Computed values

Within DFT-LDA, Al₅Bi₂PSb₂ (space group R3m, no. 160) is found to have a lowest optical phonon frequency at Γ (imaginary shown as negative) of 30.27 cm⁻¹.

AlCdGaSSe₃ (space group P1, no. 1) (-2% biaxial strain in the (001) plane) was studied in GGA-PBEsol, where its lowest optical phonon frequency at Γ (imaginary shown as negative) equals 64.35 cm⁻¹.